Simulation summary

Within SG4, monoclinic Nb10Mo(001) surface (space group C2/m, monoclinic) (t_film = 12.3 Å) (remark: doubtful: it includes the strain energy of another functional's geometry) is found to have a surface energy of 2.71 J/m2.

Within vdW-DF3-opt2, a sheet of MgAu2F8 (space group C2/m) (1 layer) is found to have a theoretical smallest direct gap of 2.029 eV.

Within GAM, tetragonal La4Zn2O(001) surface (space group I4/mmm, tetragonal) (t_film = 14.6 Å) is found to have a work function of 2.17 eV.

Within PBEsol, tetragonal Ba5Ag(110) surface (space group P4/mmm, tetragonal) (t_film = 5.9 Å) is found to have a work function of 2.33 eV.

A (110) slab of Mg4ZnGa (approximately 12 Å thick) was studied in HSE06, where its theoretical band gap equals 0.00 eV.

tetragonal Cs2CuAuI6 (space group I4/mmm, tetragonal) was studied in PET-OMat-S+D3(BJ) (machine-learned potential), where its shear modulus (Hill average) equals 6.03 GPa, its Young's modulus (Hill average) equals 15.64 GPa, its elastic constant C11 equals 23.11 GPa, its elastic constant C12 equals 13.32 GPa, its elastic constant C13 equals 4.16 GPa and its elastic constant C33 equals 26.98 GPa.

Within HSE06, the (100) surface of UAsS (space group P4/nmm) (9.5 Å film) is found to have a density of states within about 0.2 eV of the Fermi level of 0.098 states/eV per atom, a spin polarisation near the Fermi level of 56.70 % and a largest spin moment on one atom of 2.390 μB.

Within HISS, hexagonal Co3NiCu2(11-20) surface (space group P-6m2, hexagonal) (t_film = 7.4 Å) is found to have a work function of 4.31 eV.

The (010) surface of MgHg2SSe2 (space group Cmc21) (3.6 Å film) was studied in HSE12s, where its electron affinity equals 3.72 eV.

Within HSE06, the (100) surface of HfTa4Si3 (space group I4/mcm) (10.0 Å film) is found to have a work function of 4.59 eV.

Within r2SCAN, a carbon-for-nitrogen substitution (CN) (next to 1 Al and 3 Ga) in tetragonal InGa5Al2N8 (space group P-4m2, tetragonal) (1/16 substitution) is found to have a substitution energy of 3.90 eV.

Within r2SCAN, CaMgAgInSe4 (space group I-4) is found to have an electron effective mass of 0.19 m_e.